At the hybrid DFT (HSE06) level, Ba₂F₂GaO₄Sc in #139 shows a calculated energy gap of 5.3 eV.